DFT results

Task: estimate the GFN1-xTB (tight binding) result for gallium nitride.
Answer: bulk modulus B0 98 GPa
Experimentally, it has a bulk modulus of 188 GPa (hexagonal).

Q: What does GGA-PBE give for ScIn2GaN4 (space group P3m1)?
A: The calculated electronic band gap is 0.82 eV.